Mg₂Ru₂P(1 0 0) surface (space group P4/mbm), 12.0 Å slab by rMGGAC → N(E) within ~0.2 eV of E_F 0.356 states/eV per atom
Ti2Mo (space group I4/mmm), (001) surface, 4.7 Å film by LDA → N(E) within ~0.2 eV of E_F 1.395 states/eV per atom
BaPdGa(1 1 0) surface (space group P2₁3), 9.6 Å slab by HSE06 → N(E) within ~0.2 eV of E_F 0.532 states/eV per atom
CoPt₂Ni (space group R3̄m) by HSE06 → N(E) within ~0.2 eV of E_F 0.279 states/eV per atom, electron spin polarization in an energy window around E_F -3.57 %, maximum site-projected spin moment 2.171 μB